Calculated properties

Within ωB97M-V//ωB97X-D3(BJ), gaseous Nb(NtBu)(NEt2)2⁻ (anion of: (tert-butylimido)bis(diethylamido)niobium) is found to have a multiplicity of the most stable spin state of 1. Within ωB97M-V//ωB97X-D3(BJ), gaseous Mo(OSi(OH)3)2Br2 is found to have a lowest-energy spin multiplicity of 3. Within ωB97M-V//ωB97X-D3(BJ), gaseous Sb(NH2) (name: amidoantimony) (remark: a ground state's spin is unsure) is found to have a multiplicity of the most stable spin state of 3. Within ωB97M-V//ωB97X-D3(BJ), gaseous CoCl(CO)3 (name: tricarbonylchlorocobalt) (remark: a ground state's spin is unsure) is found to have a multiplicity of the most stable spin state of 3. Within ωB97M-V//ωB97X-D3(BJ), gaseous RuOBr4⁻ (anion of: tetrabromooxoruthenium) is found to have a multiplicity of the most stable spin state of 2. Within ωB97M-V//ωB97X-D3(BJ), gaseous SO2F⁺ (cation of: fluorodioxosulfur) is found to have a multiplicity of the most stable spin state of 1. Within ωB97M-V//ωB97X-D3(BJ), gaseous SF3⁺ (cation of: sulfur trifluoride) is found to have a multiplicity of the most stable spin state of 1. Within ωB97M-V//PBE0-D3(BJ), gaseous Ge(acnac)2 (acnac: 4-methylamino-3-penten-2-onato) is found to have a multiplicity (2S + 1) of the ground state of 1. gaseous Hf(MeCp)2Me⁻ (anion of: methylbis(methylcyclopentadienyl)hafnium) was studied in ωB97M-V//ωB97X-D3(BJ), where its multiplicity of the most stable spin state equals 1. gaseous Ir(acac)(chd)⁻ (anion of: (acetylacetonato)(1,3-cyclohexadiene)iridium) was studied in ωB97M-V//ωB97X-D3(BJ), where its multiplicity of the most stable spin state equals 2. gaseous TaI4⁻ (anion of: tantalum tetraiodide) was studied in ωB97M-V//ωB97X-D3(BJ), where its multiplicity of the most stable spin state equals 3. Within ωB97M-V//ωB97X-D3(BJ), gaseous Si(NC4H8) (name: (pyrrolidino)silicon) is found to have a multiplicity of the most stable spin state of 2. gaseous Nb(OMe)3⁻ (anion of: trimethoxoniobium) was studied in ωB97M-V//ωB97X-D3(BJ), where its multiplicity of the most stable spin state equals 2. gaseous IrHF3⁺ (cation of: trifluorohydridoiridium) was studied in ωB97M-V//ωB97X-D3(BJ), where its multiplicity of the most stable spin state equals 1. Within ωB97M-V//ωB97X-D3(BJ), gaseous Co(CH3)(CO)2 is found to have a lowest-energy spin multiplicity of 3. Within ωB97M-V//ωB97X-D3(BJ), gaseous TiCpMe⁺ (cation of: (cyclopentadienyl)(methyl)titanium) is found to have a multiplicity of the most stable spin state of 2. gaseous Rh(C2H4)2⁻ (anion of: bis(ethylene)rhodium) was studied in ωB97M-V//ωB97X-D3(BJ), where its multiplicity of the most stable spin state equals 1. gaseous Mo(CO)5(PH3) was studied in ωB97M-V//PBE0-D3(BJ), where its multiplicity (2S + 1) of the ground state equals 1. Within ωB97M-V//ωB97X-D3(BJ), gaseous CClI (name: chloroiodomethylene) is found to have a multiplicity of the most stable spin state of 1. gaseous Co(HCOO)(acac) (acac: acetylacetonate) was studied in ωB97M-V//ωB97X-D3(BJ), where its lowest-energy spin multiplicity equals 4. Within ωB97M-V//PBE0-D3(BJ), gaseous WI is found to have a multiplicity (2S + 1) of the ground state of 6. gaseous PtS2⁺ (rearranged, cation of: platinum disulfide) was studied in ωB97M-V//ωB97X-D3(BJ) (remark: a ground state's spin is unsure), where its multiplicity of the most stable spin state equals 4. gaseous HfEt was studied in ωB97M-V//PBE0-D3(BJ), where its multiplicity (2S + 1) of the ground state equals 2. Within ωB97M-V//ωB97X-D3(BJ), gaseous Pt(OAc)⁻ (rearranged, anion of: (acetato)platinum) is found to have a multiplicity of the most stable spin state of 1. Within ωB97M-V//ωB97X-D3(BJ), gaseous IrS⁻ (anion of: iridium monosulfide) is found to have a multiplicity of the most stable spin state of 3. Within ωB97M-V//ωB97X-D3(BJ), gaseous Ir(NMe2)2 (name: bis(dimethylamido)iridium) is found to have a multiplicity of the most stable spin state of 2. Within ωB97M-V//ωB97X-D3(BJ), gaseous Ta(OEt)⁺ (cation of: ethoxotantalum) (remark: a ground state's spin is unsure) is found to have a multiplicity of the most stable spin state of 4. gaseous Al(AsH3) (name: (arsine)aluminium) was studied in ωB97M-V//ωB97X-D3(BJ), where its multiplicity of the most stable spin state equals 2. gaseous Bi(SH) (name: (sulfanyl)bismuth) was studied in ωB97M-V//ωB97X-D3(BJ), where its multiplicity of the most stable spin state equals 3. gaseous TaCl2(NH2)⁻ (anion of: amidodichlorotantalum) was studied in ωB97M-V//ωB97X-D3(BJ) (remark: a ground state's spin is unsure), where its multiplicity of the most stable spin state equals 2. gaseous AlH(OH2) (name: aquahydridoaluminium) was studied in ωB97M-V//ωB97X-D3(BJ) (remark: a structure keeps a stray imaginary mode), where its multiplicity of the most stable spin state equals 1. gaseous TaEt was studied in ωB97M-V//PBE0-D3(BJ), where its multiplicity (2S + 1) of the ground state equals 3.